DFT results

Formula  Symmetry  System  Theory  Remark  Result
Zr3ZnN  Cmcm, #63  -  HSE06  -  density of states within about 0.2 eV of the Fermi level 0.529 states/eV per atom
ordered Sn0.0625Ge0.875Si0.0625  R3m, #160  V_{Ge}× center (site 9 of 14), supercell of 48 atoms  rev-vdW-DF2  doubtful  net spin moment of the cell 0.001 μB
HfOsP  P31m, #157  V_{P}× center (next to 3 Hf and 6 Os), 27-atom supercell, elemental reference states  MS2  doubtful: it includes the strain energy of another functional's geometry  defect formation energy 1.2 eV
cesium sodium iron chloride double perovskite(110) surface  Fm-3m, #225  film thickness 7.3 Å  HSE06  -  electron affinity 4.3 eV
triclinic CaGe2O5  -  Ag_{Ge} center (site 3 of 3), 1/8 substitution  r2SCAN+rVV10  -  computed gap between filled and empty levels 0.697 eV
B20 PtAl  P213, #198  Mn_{Pt} center, 1/16 substitution  PET-OMat-S (machine-learned potential)  -  substitution energy 1.8 eV
V2Al3(110) surface  P4132, #213  film thickness 9.4 Å  HSE06  doubtful: it includes the strain energy of another functional's geometry  surface energy 2.0 J/m²
LaSeO3F(010) surface  P21/m, #11  film thickness 7.4 Å  PBEsol  doubtful: the cells may differ in a second way, such as a distortion that only some of them made, so their differences needn't come from the stated change  ionization potential 6.6 eV
TiNbZnSn  Pmmm  neutral Sn-on-Ti antisite, 32-atom cell  HSE06  -  density of states within about 0.4 eV of the Fermi level 0.362 states/eV per atom
Ni2AlGe3  C2221, #20  -  HSE06  -  computed band gap 0.0 eV
ordered In0.5Al0.5P0.5As0.5  Pmm2, #25  V_{Al}× center (next to 4 As), 32-atom supercell, elemental reference states  WC  doubtful: it includes the strain energy of another functional's geometry  defect formation energy 4.0 eV
Hf2Ta5C7  R-3m, #166  -  AM05  -  density of states within about 0.4 eV of the Fermi level 0.287 states/eV per atom